Calculated properties

Q: What does r2SCAN+rVV10 give for Ir_6 on ML 1T-PtSe2 (lowest flat-lying form)?
A: The d_min(Ir-Ir) in the cluster is 2.42 angstrom, the nearest-neighbour distance to surface Se is 2.27 angstrom, the cluster net charge from Bader analysis is -0.19 e, the cluster-projected net spin moment, Hirshfeld scheme is 0.5 μ_B and the adhesion energy relative to the free cluster frozen in its supported geometry (positive = bound) is 6.95 eV.